Computed values

r²SCAN+rVV10 run on potassium cuprate(III) (space group Cmcm, orthorhombic) finished: calculated density = 3.34 g cm⁻³, energy above the convex hull of competing phases = -66 meV per atom, atomisation energy per atom = 3.87 eV per atom
rev-vdW-DF2 run on lead bismuth oxyiodide (space group I4mm, tetragonal) finished: calculated density = 8.48 g cm⁻³, energy above the convex hull of competing phases = 13 meV per atom
r²SCAN+rVV10 run on Pa3Al (space group I4/mmm, tetragonal) finished: calculated density = 13.33 g cm⁻³, atomisation energy per atom = 6.20 eV per atom, density of states at the Fermi energy = 1.56 per eV per atom
r²SCAN+rVV10 run on Cs2NaErCl6 (space group Fm-3m) finished: calculated density = 3.75 g cm⁻³, energy above the convex hull of competing phases = -31 meV per atom
DFT-r2SCAN run on CsCl-type ZrIr finished: calculated density = 13.18 g cm⁻³, energy above the convex hull of competing phases = 129 meV per atom, atomisation energy per atom = 7.25 eV per atom, density of states at the Fermi energy = 0.86 per eV per atom
DFT-r2SCAN run on α-strontium pyrovanadate (space group P-1, triclinic) finished: calculated density = 4.04 g cm⁻³, energy above the convex hull of competing phases = -33 meV per atom, atomisation energy per atom = 6.02 eV per atom
DFT-r2SCAN run on ThInPo (space group P-3m1) finished: calculated density = 8.47 g cm⁻³, energy above the convex hull of competing phases = 67 meV per atom, atomisation energy per atom = 4.23 eV per atom, density of states at the Fermi energy = 0.11 per eV per atom
DFT-r2SCAN run on Li2BaCaH6 (space group Fm-3m, cubic) finished: calculated density = 2.92 g cm⁻³, energy above the convex hull of competing phases = 43 meV per atom, atomisation energy per atom = 2.69 eV per atom
DFT-r2SCAN run on Zr3Nb2Al3 (space group P63/mcm, hexagonal) finished: calculated density = 5.80 g cm⁻³, energy above the convex hull of competing phases = 13 meV per atom, atomisation energy per atom = 5.51 eV per atom, density of states at the Fermi energy = 0.78 per eV per atom
DFT-r2SCAN run on BaMgSn (space group P4/nmm, tetragonal) finished: calculated density = 4.67 g cm⁻³, energy above the convex hull of competing phases = -89 meV per atom, atomisation energy per atom = 3.03 eV per atom, density of states at the Fermi energy = 0.09 per eV per atom
r²SCAN+rVV10 run on LuAuBi (space group F-43m, cubic) finished: calculated density = 12.34 g cm⁻³, energy above the convex hull of competing phases = 217 meV per atom, atomisation energy per atom = 4.20 eV per atom, density of states at the Fermi energy = 0.57 per eV per atom
DFT-r2SCAN run on ScInF6 (space group R-3) finished: calculated density = 3.70 g cm⁻³, energy above the convex hull of competing phases = 1 meV per atom, atomisation energy per atom = 4.99 eV per atom
r²SCAN+D4 run on niobium oxynitride (space group P4/nmm, tetragonal) finished: calculated density = 5.76 g cm⁻³
DFT-r2SCAN run on LiPtInGa (space group F-43m, cubic) finished: calculated density = 10.02 g cm⁻³, energy above the convex hull of competing phases = 67 meV per atom, atomisation energy per atom = 3.71 eV per atom, density of states at the Fermi energy = 0.22 per eV per atom
r²SCAN+rVV10 run on TlZrTe2 (space group R-3m) finished: calculated density = 7.59 g cm⁻³, energy above the convex hull of competing phases = 41 meV per atom, atomisation energy per atom = 4.10 eV per atom, density of states at the Fermi energy = 0.68 per eV per atom
r²SCAN+rVV10 run on LuAsSe (space group P4/nmm) finished: calculated density = 8.75 g cm⁻³, energy above the convex hull of competing phases = 14 meV per atom, atomisation energy per atom = 5.00 eV per atom, density of states at the Fermi energy = 0.14 per eV per atom
r²SCAN+rVV10 run on Li2WS4 (space group I-42m, tetragonal) finished: calculated density = 3.20 g cm⁻³, energy above the convex hull of competing phases = 99 meV per atom, atomisation energy per atom = 4.36 eV per atom
DFT-r2SCAN run on ZrCuAl2 (space group P4/mmm) finished: calculated density = 5.34 g cm⁻³, energy above the convex hull of competing phases = 77 meV per atom, atomisation energy per atom = 4.64 eV per atom, density of states at the Fermi energy = 0.36 per eV per atom
DFT-r2SCAN run on PbFCl-type calcium hydride bromide finished: calculated density = 3.32 g cm⁻³, energy above the convex hull of competing phases = -36 meV per atom, atomisation energy per atom = 3.45 eV per atom [expt.: density 3.38 g/cm³ (PbClF type, 298 K)]
DFT-r2SCAN run on WO3 (space group P6mm) finished: calculated density = 6.34 g cm⁻³, energy above the convex hull of competing phases = 19 meV per atom, atomisation energy per atom = 6.42 eV per atom [expt.: WO3 (P21/c): cohesive energy 2439.8 kJ/mol (atomisation enthalpy at 298 K); WO3 (monoclinic, P21/c): density 7.2 g/cm³]
DFT-r2SCAN run on LaRuIn (space group P-62m, hexagonal) finished: calculated density = 8.57 g cm⁻³, energy above the convex hull of competing phases = 100 meV per atom, atomisation energy per atom = 4.59 eV per atom, density of states at the Fermi energy = 0.73 per eV per atom
DFT-PBE run on LaRh6ZnGe3 (space group P-6m2, hexagonal) finished: calculated density = 9.74 g cm⁻³, energy above the convex hull of competing phases = 74 meV per atom, atomisation energy per atom = 5.22 eV per atom, density of states at the Fermi energy = 0.70 per eV per atom
r²SCAN+rVV10 run on Nb3BrCl6 (space group I4/mmm) finished: calculated density = 3.81 g cm⁻³, energy above the convex hull of competing phases = 38 meV per atom, atomisation energy per atom = 4.46 eV per atom
DFT-r2SCAN run on Li2ZnSb (space group Fm-3m, cubic) finished: calculated density = 4.79 g cm⁻³, atomisation energy per atom = 2.17 eV per atom, density of states at the Fermi energy = 0.223 per eV per atom [expt.: Li2ZnSb (CuHg2Ti type, F-43m): density 4.93 g/cm³ (Zn/Li disordered on two sites, X-ray diffraction)]
DFT-r2SCAN run on La3Ru2Cu2Zn4 (space group Immm) finished: calculated density = 7.79 g cm⁻³, atomisation energy per atom = 3.72 eV per atom, density of states at the Fermi energy = 0.495 per eV per atom
DFT-r2SCAN run on magnesium thiogallate (space group I-4, tetragonal) finished: calculated density = 3.12 g cm⁻³, energy above the convex hull of competing phases = 6 meV per atom, atomisation energy per atom = 3.82 eV per atom
DFT-r2SCAN run on Ca2OsH6 (space group Fm-3m, cubic) finished: calculated density = 4.89 g cm⁻³, energy above the convex hull of competing phases = -257 meV per atom, atomisation energy per atom = 3.63 eV per atom
DFT-PBE run on SrPd (space group Pm-3m, cubic) finished: calculated density = 6.17 g cm⁻³, energy above the convex hull of competing phases = 65 meV per atom, atomisation energy per atom = 3.20 eV per atom, density of states at the Fermi energy = 0.36 per eV per atom
DFT-r2SCAN run on Am2O2(CN2) (space group P-3m1, trigonal) finished: calculated density = 8.71 g cm⁻³, energy above the convex hull of competing phases = -64 meV per atom, atomisation energy per atom = 5.86 eV per atom
DFT-r2SCAN run on RaUN2 (space group R-3m, rhombohedral) finished: calculated density = 10.93 g cm⁻³, energy above the convex hull of competing phases = 100 meV per atom, atomisation energy per atom = 5.30 eV per atom, density of states at the Fermi energy = 0.39 per eV per atom
r²SCAN+rVV10 run on PbTh3Si4O16 (space group Cm, monoclinic) finished: calculated density = 6.76 g cm⁻³, atomisation energy per atom = 6.84 eV per atom
DFT-PBEsol run on BaCaSiS4 (space group Pnma, orthorhombic) finished: calculated density = 3.07 g cm⁻³